Calculated properties

| crystal | system | method | remark | thermodynamic charge-state transition energy (+1/-1) measured from the valence band top of amorphous Al2O3 [eV] |
|---|---|---|---|---|
| interstitial H atom in the vicinity of the a-Al2O3/a-SiO2 interface | 3.6 Å into the amorphous SiO2 from interface 2, bonded to 1 O at charge +1, bonded to 1 Si at charge -1 | TASK | one site in one model; the same calculation in HSE06 missed its lab check | 3.30 |